r2SCAN predicts that Hf2Zr2CuAu (P4/mmm) has a shear modulus of 53 GPa and an E of 139 GPa.